Computed values

compound	system	functional	remark	1σ spread of the O 1s core-level binding-energy shift over 22 sites [eV]
amorphous InGaZnO4 (cooled at 270 K/ps)	O atom (of those within 4 Å) whose 1s level changes most at an O vacancy holding one H (charge -1; with two electrons trapped on metals)	LAK ΔSCF on r²SCAN geometries	not checked against measurements; a learned potential made the glass; most sites may ionize in a larger cell; some sites aren't minima in HSE06; most sites include a lasting rearrangement of the glass; most sites are probably less stable than at charge +1	0.60